Simulation summary

Within PBEsol, LiZrSe2 in P-3m1 (remark: without LO-TO splitting) is found to have a highest optical phonon frequency at Γ of 329 1/cm.
Within r2SCAN, NaInSe2 in P-3m1 (under biaxial strain of -3% in the (0001) plane, other dimensions fixed) is found to have an E_strained − E_unstrained of 18.32 meV atom⁻¹ and an average in-plane normal stress (+ tensile, − compressive) of -4.324 GPa.
Within PBEsol, LaYPdZn in F-43m is found to have a softest optical mode frequency at q = 0 (negative if unstable) of 49.42 1/cm.
Within SCAN, PdSe5 in P2/m (remark: doubtful: it includes the strain energy of another functional's geometry) is found to have an enthalpy of formation of -0.11 eV/atom.
Within r2SCAN, Cs2PtCl2Br2 in Pmm2 (under biaxial strain of -1% in the (001) plane) is found to have an E_strained − E_unstrained of 0.593 meV atom⁻¹ and an average in-plane normal stress (+ tensile, − compressive) of -0.242 GPa.
Within MACE-MPA-0 (machine-learned potential), In2Au2Sn in P-3m1 is found to have a bulk elastic modulus of 46 GPa.
Si7C in Pmm2 (uniaxially strained by +1.2% along [010]) was studied in mBEEF, where its E_strained − E_unstrained equals 1.627 meV atom⁻¹ and its σ_uniaxial (tensile > 0) equals 2.560 GPa.
Within HSE06, Cr2Ta2C3 in C2/m (under biaxial strain of +2% in the (010) plane) is found to have a mean atomic volume of 11.0 Å³ per atom.
Zn2GeO4 in Imma (keeping the Zn2ZrO4 lattice) was studied in HSE06, where its average nearest-neighbor distance equals 1.987 angstrom and its ⟨dNN⟩ (Ge site, 6-fold coordination) equals 1.990 angstrom.
Within HSE06+BSE, cubic diamond (C) (uniaxially strained by -1.2% along [111]) is found to have a RI at 589 nm (incl. excitons) of 2.512. As measured, unstrained C (diamond, Fd-3m) has a refractive index of 2.4195 (at 589 nm).
KNa2POS3 in Cm (at 1 GPa) was studied in r2SCAN, where its cell length a equals 7.640 angstrom, its b equals 9.520 angstrom, its c-axis length equals 5.691 angstrom, its ρ equals 2.241 g/cm3, its average nearest-neighbor distance equals 2.095 angstrom and its shortest P nearest-neighbour distance equals 1.531 angstrom.
Zr2N2O in C2/m was studied in SevenNet-l3i5 (machine-learned potential), where its mean atomic volume equals 15.2 Å³ per atom.
Within PET-OMat-S (machine-learned potential), Ag3Cd in Pm-3m (remark: without LO-TO splitting) is found to have a highest optical phonon frequency at Γ of 144 1/cm.
BeZnCd4Te6 in Cm was studied in r2SCAN+SOC, where its mean atomic volume equals 31.6 Å³ per atom.
Within HSE06, ZrVSe4 in C2/m (remark: doubtful: it includes the strain energy of another functional's geometry) is found to have an enthalpy of formation of -1.16 eV/atom.
Within MACE-MPA-0 (machine-learned potential), NbRuB in P-62m is found to have a bulk elastic modulus of 279 GPa.
Within r2SCAN+D3(BJ)-ATM, stannite Cu2CdSiTe4 (under biaxial strain of +1% in the (110) plane) is found to have an E_strained − E_unstrained of 1.734 meV atom⁻¹ and an average in-plane normal stress (+ tensile, − compressive) of 0.999 GPa.
Within HLE16, Pb3ZnSeTe3 in Amm2 is found to have a calculated min. direct gap of 1.646 eV.
Cu3Co in Pm-3m was studied in LDA, where its calculated band gap equals 0.00 eV.
KGaAsH in P3m1 was studied in LDA, where its electron effective mass m* equals 0.08 m₀.
AcScSeO6 in P312 (on the lattice of AcScTeO6) was studied in r2SCAN (remark: without LO-TO splitting), where its highest optical phonon frequency at Γ equals 648 1/cm.
KNa2Au3P2 in R-3m was studied in r2SCAN, where its electron effective mass m* equals 0.24 m₀.
NaCd2GaSe4 in I-4 was studied in r2SCAN, where its static dielectric constant ε0 equals 9.1.
BaS3 in P-421m (on the lattice of BaSe3) was studied in PBEsol, where its average nearest-neighbor distance equals 2.400 angstrom and its mean radius of the first coordination shell around the sulfur site equals 2.099 angstrom.